{"formula": "WO3", "sg": "P21/c", "case": "interstitial Pd", "xc": "r²SCAN", "palladium Bader net charge at a total defect charge of +4 [e]": 1.50, "palladium Bader net charge at a total defect charge of +3 [e]": 1.31, "palladium Bader net charge at a total defect charge of +2 [e]": 1.00, "palladium Bader net charge at a total defect charge of +1 [e]": 0.77, "palladium Bader net charge at a total defect charge of 0 [e]": 0.60}